Simulation summary

Co2Ni3Pt5Cu6 [P1] (P1 order with 41% unlike pairs) was studied in SevenNet-0 (machine-learned potential), where its energy relative to the P1 order with 59% unlike pairs equals 57.29 meV/atom.